Computed values

Within rev-vdW-DF2//r2SCAN+rVV10, the reaction Y(hfac)2* + Hhfac(g) → Y(hfac)3* + H* (on O) at a top Y atom (originally bonded to 5 O) on clean bixbyite Y2O3(111) (1.94 nm² cell) (remark: not checked against measurements; a state may be metastable) is found to have a reaction energy of the ligand's uptake of -2.21 eV.